At the harmonic transition-state theory on RPBE//rev-vdW-DF2 level, the dissociation of adsorbed CHCHC into adsorbed C₂H₂ and adsorbed atomic carbon on the Si-terminated (111) surface of C54 TiSi₂ (remark: the surface itself rearranges; the saddle has no imaginary mode on a rigid slab) shows a log10(k_rev/s⁻¹) at 300 °C, per site at unit coverages of 1.4. According to ωB97M-V//r²SCAN+rVV10, methoxo(methyl)bis(methylcyclopentadienyl)hafnium adsorbed on a full inhibitor layer of acetic acid (bound by AcOH + OH* → C2H3O2* + H2O; 3.4 per nm²), less one molecule per cell, on amorphous SiO₂ surface with an OH density of 4.1 nm⁻² (in-plane cell area 1.45 nm²) (remark: not checked against measurements; one patch of a glass that a learned potential made; the slab has a lower form) has a molecular adsorption energy (negative if bound) of -1.15 eV. According to r2SCAN, O at the coincidence interface of Mo(110) with Ta-terminated WC-type TaN(0001) (one solute atom per 1.05 nm², matched at 15:14 surface cells, rotated by 0.4°, TaN strained by 1.4% and -0.7%) (remark: not checked against measurements; an idealized interface, with no sites tried inside the TaN) has a segregation energy from interstitial solution in bulk molybdenum to the energetically most favourable site (negative if bound) of -2.62 eV. According to HSE06 ΔSCF on r²SCAN+rVV10 geometries, a Cl atom (bonded to Si; accepting an H bond from O; one of 3 alike) of intact adsorbed SiCl4 on OH-terminated amorphous HfO₂ (6.7 OH nm⁻²) (adsorbate coverage of 0.84 per nm²) (remark: not checked against measurements; one small patch, and a learned potential made the glass; at best metastable, as a reacted form is lower) has a Cl 2p3/2 XPS chemical shift referenced to the Cl atom bonded to Si in the free SiCl₄ molecule of -3.79 eV. At the PBEsol ΔSCF on r²SCAN+rVV10 geometries level, an O atom (bonded to C, and to Ti of the surface; O-C 1.24 Å, O-surface Ti 2.10 Å) of intact adsorbed W(CO)6 on bare TiN(100) surface (adsorbate coverage of 0.86 per nm²) (remark: its lab check passed, but had no case like this) shows an O 1s core-level binding energy (CLBE, Fermi-level reference, aligned to one measured peak) of 531.80 eV. At the RPBE//rev-vdW-DF2 level, the reaction 8 IrSi(s) + Si2H6(g) → 2 Ir4Si5(s) + 3 H2(g) (remark: not checked against measurements) shows an electronic energy of reaction of -1.18 eV, a reaction Gibbs energy at 200 °C with all gaseous species at partial pressures of 1 bar of -1.96 eV, a reaction Gibbs energy at 300 °C with all gaseous species at partial pressures of 1 bar of -2.11 eV and a reaction Gibbs energy at 400 °C with all gaseous species at partial pressures of 1 bar of -2.25 eV. According to r²SCAN-D4//ωB97X-D3(BJ), the gas-phase dissociative ionization e⁻ + InMe2(hfac) → InMe2⁺ + hfac + 2 e⁻ (hfac: hexafluoroacetylacetonato) (remark: not checked against measurements) has a thermodynamic threshold energy at 0 K of 10.27 eV. At the PBEsol on HSE06 geometries level, the point defect Cu_Hf in ordered Hf₀.₅Zr₀.₅O₂ (Pc) (polar orthorhombic phase, Hf and Zr in alternate (001) planes, charge +1, spin 2, about C1 symmetry, nucleus: Hf with 7 O at 2.09 to 2.21 Å, 3.82 Å from the atom with the most spin) (remark: hardly checked against measurements for such a metal; this charge is never the stable one; a lower, rearranged state exists; not a gapped ground state in this method; the isotropic part lacks core polarization) shows an isotropic hyperfine coupling constant of ¹⁷⁷Hf of -2.79 MHz and an axial part (A∥ − A_iso)/2 of the ¹⁷⁷Hf hyperfine tensor of -0.12 MHz. At the r²SCAN on HSE06 geometries level, the point defect Vac_Zn in InGaZnO₄ (P2/m) (Ga and Zn ordered in rows, charge +1, spin 1/2, about C1 symmetry, nucleus: Ga with 5 O at 1.86 to 2.07 Å, 2.88 Å from the atom with the most spin) (remark: the state is in doubt) shows a ⁶⁹Ga nuclear quadrupole coupling eQV_zz/h of 29.1 MHz and a Voronoi spin population of the atom of -0.002 electrons. At the r²SCAN on r²SCAN+rVV10 geometries level, an S atom (in a molecule with no bond to the surface; bonded to 2 C) of intact adsorbed thiophene on OH-terminated amorphous Al₂O₃ (7.2 OH nm⁻²) (adsorbate coverage of 0.90 per nm²) (remark: one small patch, and a learned potential made the glass; the surface is metastable, as it has a lower form; a bond of the surface opens) shows a net Bader charge of the sulfur atom in the ground state of 0.29 e, a Bader charge of S with the core hole (hole charge included) of 0.06 e and a ΔN_Bader of the adsorbate (core-hole state minus ground state, overestimates charge transfer) of 0.07. At the r²SCAN-D4//ωB97X-D3(BJ) level, the gas-phase dissociation GaCl(NMe3) → GaCl + NMe3 (remark: not checked against measurements) shows a bond dissociation energy D_0 of 0.61 eV. According to B3LYP-D4/C-PCM, the transition state in the aqueous cleavage of the Si-H bond of Si(SiH3)3-H (a cluster model of silicon) by HF with HCl (3 further explicit waters, etchant at 1 mol/L, its parts already together, direct path with no adduct; at this point: Si-F forms, Si-H breaks and 2 H transfers) has a Si-H bond distance (bond to the leaving group) of 1.574 Å, an absolute value of the imaginary frequency of 126 cm⁻¹, a forming Si–F bond distance of 2.145 Å and a ∠(forming bond, bond to LG) of 179 deg. At the HISS level, one added water molecule (whole or as two hydroxyls) in amorphous In-Ga oxide (In:Ga = 3:1) (at a site beside a void where it rests at charge 0 as two hydroxyls, with O bonded to Ga at 2.17 Å, In at 2.21 Å, In at 2.29 Å, and O bonded to In at 2.16 Å, In at 2.19 Å, In at 2.35 Å) (remark: a learned potential made the glass; not checked against measurements, and a related check on crystals missed; one site in one model) shows a reaction energy for dissociation of the molecule into two hydroxyls of -1.23 eV. According to r²SCAN-D4//ωB97X-D3(BJ), the gas-phase ion-pair formation e⁻ + ScCl3(OMe2) → ScCl3⁻ + Me2O⁺ + e⁻ (remark: not checked against measurements) has a thermodynamic threshold energy at 0 K of 9.10 eV. According to LAK on r²SCAN geometries, a Zn atom (bonded to 4 O at 1.89 to 2.00 Å) in amorphous In-Ga-Zn-O (In:Ga:Zn = 1:1:2) (pristine, quenched model 6) (remark: such values missed their lab check; a learned potential made the glass; the sign means little, as η is near 1) has a ⁶⁷Zn quadrupole coupling constant (C_Q) of -12.2 MHz. At the r²SCAN+rVV10 level, HfO₂:Mg (3.12 cat%) in the monoclinic P21/c phase with compensating V_O on 1.56% of sites (εxx = εyy = +1% referred to the polar phase's (111) plane, this phase's own lowest-energy orientation, one SQS realization, Hf₃₁MgO₆₃) (remark: not checked against measurements) shows a mean strain-clamped static permittivity, electronic plus ionic of 18.0, an ε⊥ at constant strain (long axis ≈55°, twofold axis ≈55° to the film normal, normal within the obtuse monoclinic angle) of 19.7, a one third of the trace of the optical dielectric tensor of 4.67, a lowest principal static dielectric constant at constant strain of 15.7, a middle principal static relative permittivity at fixed strain of 18.5 and a largest principal low-frequency dielectric constant, clamped (fixed strain) of 19.9. According to r2SCAN, an O atom (bonded to 1 In and 3 Zn; 3.33 Å from the defect) at interstitial H (charge +1; as a hydroxyl; nearest metals Zn at 2.2 Å, Ga at 2.5 Å, Ga at 2.8 Å, Zn at 2.8 Å and In at 3.0 Å) in amorphous In-Ga-Zn oxide (In:Ga:Zn = 3:1:2) (remark: such values missed their lab check; a learned potential made the glass) has a ¹⁷O QCC (C_Q) of -2.12 MHz and an asymmetry parameter η of the electric field gradient tensor of 0.75. According to HSE06-D3(BJ)//r²SCAN+rVV10, the reaction C3H9OSi* + H2O → C3H10OSi + OH* at a full inhibitor layer of (dimethylamino)trimethylsilane (bound by SiMe3(NMe2) + H* → SiC3H9* + C2H7N; 3.0 per nm²) on hydroxylated monoclinic ZrO₂(-111) facet bearing 4.5 bridging OH groups per square nanometer (in-plane cell area 1.33 nm²) (remark: r2SCAN+rVV10 missed its lab check on layers' densities and losses; a higher saddle may lie on the way) has a transition-state energy relative to the adsorbed state of 0.93 eV and a transition-state energy relative to the separated reactants of 0.19 eV. At the PBE0-D4//rev-vdW-DF2 level, solid Ir(nbd)(C5H5) (C2/c molecular crystal, 8 f.u. per primitive unit cell, hypothetical packing using the Co analogue as template, disorder reduced to one ordered configuration) (remark: the same calculation in rev-vdW-DF2 missed its lab check on differences between like compounds) shows an E_sub (no ZPE or thermal corrections) of 91.1 kJ/mol, a sublimation enthalpy at 298 K, estimated as the static lattice energy magnitude minus 2RT of 86.1 kJ/mol and a change in D4 dispersion energy on sublimation (static, gas minus crystal) of 100.5 kJ/mol. At the vdW-DF2 level, hexafluoroacetylacetone (enol) adsorbed on Mo(110), with half a layer of O in threefold hollows (2×1) (adsorbed without dissociation, 0.89/nm²) (remark: not checked against measurements; at best metastable, as a reacted form is lower in r2SCAN+rVV10) shows an adsorption energy, negative when adsorption is favourable of -0.64 eV. According to transition-state theory on rev-vdW-DF2//r²SCAN+rVV10, the reaction AsH3(g) → AsH2* + H* (dissociative adsorption; AsH2 goes to the Si adatom and H to the Si rest atom) at an adatom and the nearest rest atom (bare Si and bare Si) on clean silicon (111) surface with a 2×2 array of adatoms (in-plane supercell area 1.54 nm²) (remark: r2SCAN+rVV10 missed its lab check on barriers) has a log₁₀ of the rate of crossing the barrier from the gas, per free site, in s⁻¹, at p = 1 Torr and T = 400 °C of 3.0, a log₁₀ of the rate of crossing the barrier from the gas, per free site, in s⁻¹, at p = 1 Torr and T = 600 °C of 2.8, a log₁₀ of the rate of crossing the barrier from the gas, per free site, in s⁻¹, at p = 1 Torr and T = 800 °C of 2.8 and a log₁₀ of the rate of crossing the barrier from the gas, per free site, in s⁻¹, at p = 1 Torr and T = 1000 °C of 2.8. According to detailed balance with unit sticking on r²SCAN+rVV10//rev-vdW-DF2, SiHF₃ on the Mo/Si-terminated (110) surface of tetragonal MoSi₂ (remark: the same calculation in rev-vdW-DF2 missed its lab check on binding energies) has a log10 of the rate constant for desorption in s⁻¹ at 200 °C of 3.6, a log10 of the rate constant for desorption in s⁻¹ at 300 °C of 5.7 and a log10 of the rate constant for desorption in s⁻¹ at 400 °C of 7.2. At the RPBE on r²SCAN geometries level, Cu substituting for Ru in amorphous Ru₄₆W₂₈N₂₆ (averaged over the different sites) (remark: not checked against measurements; a learned potential made the glass; only 2 sites gave a value) shows an E_f of the substitutional defect relative to bulk Cu and bulk Ru of 0.45 eV. According to transition-state theory on PBE0-D3(BJ) with Lindemann falloff, the gas-phase reaction CH3NC(CH3)NCH2 → CH3NCCH2 + CH2NH (remark: the same calculation in ωB97M-V missed its lab check on main-group rates) has a lg(k/s⁻¹) at 300 °C in 100 Pa of N₂ of -13.6.